Ba2MgIn3 (Cm), +1.5% biaxial strain in the (001) plane, other dimensions held by r2SCAN meta-GGA → lowest optical phonon frequency at Γ (imaginary shown as negative) 54.88 1/cm
Al$_{4}$N$_{3}$P (Cm), +2.25% shear strain between [010] and [100] by HSE06 hybrid DFT → lowest optical phonon frequency at Γ (imaginary shown as negative) 155.9 1/cm
MgRbSbCl$_{6}$ (P312), on the lattice of RbMgSbBr6 by DFT (PBEsol) → lowest optical phonon frequency at Γ (imaginary shown as negative) 21.17 1/cm, mean high-frequency relative permittivity 2.773, n$_{avg}$ (long-wavelength limit, mean over directions) 1.665, Δn (n$_{e}$ − n$_{o}$) -0.185
Zn$_{2}$BeTe$_{3}$ (P3m1), at 1 GPa by r2SCAN meta-GGA → lowest optical phonon frequency at Γ (imaginary shown as negative) 41.02 1/cm